DFT results

When ordered Ga$_{0.2}$Al$_{0.8}$P$_{0.2}$As$_{0.8}$(100) surface (space group Imm2, No. 44) (film thickness 4.0 Å) is calculated with r2SCAN, the ionization energy is 5.93 eV.

We ran PBEsol on RhTaBaO$_{6}$(11-20) surface (space group P312, No. 149) (film thickness 10.5 Å) (remark: doubtful) and found that its ionization energy is 5.87 eV.

When MgCa$_{2}$AsSb(100) surface (space group Cmc2$_{1}$, No. 36) (film thickness 4.4 Å) is calculated with r2SCAN+D3(BJ), the ionization energy is 3.59 eV.

When the (11-20) surface of SrHgSn (space group P63mc) (4.9 Å film) is calculated with HSE06, the ionization energy is 3.23 eV.